Ag2PbMnCl6 (R-3), (11-20) surface, 13.3 Å film | PBEsol | E_vac − E_CBM: 4.10 eV